[r2SCAN+rVV10] C₈H₉NOS (P1̄, No. 2): bulk modulus B = 12 GPa